According to r2SCAN+U, MgMnF$_{4}$ (magnesium manganese fluoride) [P2$_{1}$/c] has a root-mean-square displacement of fluorine atoms along a at 298 K of 0.106 angstrom, a r.m.s. amplitude of vibration of fluorine parallel to the b axis at 298 K of 0.111 angstrom and a u$_{rms}$,∥c(F, 298 K) of 0.106 angstrom. According to r2SCAN, MgGa$_{2}$SiN$_{4}$ [I$\bar{4}$2m] has a u$_{rms}$,∥c(N, 298 K) of 0.064 angstrom and a u$_{rms}$ of N perpendicular to c at 298 K of 0.061 angstrom. According to r2SCAN, Ti$_{4}$Ge$_{3}$Si [P2$_{1}$/m] has a root-mean-square displacement of titanium atoms along a at 298 K of 0.066 angstrom, a r.m.s. amplitude of vibration of titanium parallel to the b axis at 298 K of 0.070 angstrom, a u$_{rms}$,∥c(Ti, 298 K) of 0.067 angstrom, a root-mean-square displacement of germanium atoms along a at 298 K of 0.067 angstrom, a r.m.s. amplitude of vibration of germanium parallel to the b axis at 298 K of 0.063 angstrom and a u$_{rms}$,∥c(Ge, 298 K) of 0.070 angstrom. According to r2SCAN+U, Ba$_{2}$CoF$_{6}$ (barium cobalt fluoride) [Cmce] has a root-mean-square displacement of fluorine atoms along a at 298 K of 0.122 angstrom, a r.m.s. amplitude of vibration of fluorine parallel to the b axis at 298 K of 0.117 angstrom and a u$_{rms}$,∥c(F, 298 K) of 0.114 angstrom.